We ran r2SCAN+rVV10 on Rb2MoO2S2 (C2/c) and found that its average on-site IFC (Rb) is 36 N/m, its average on-site IFC (Mo) is 750 N/m, its average on-site IFC (O) is 250 N/m and its average on-site IFC (S) is 134 N/m.
We ran r2SCAN+U on InCrO3 (Pnma) and found that its average on-site IFC (In) is 231 N/m, its average on-site IFC (Cr) is 373 N/m and its average on-site IFC (O) is 215 N/m.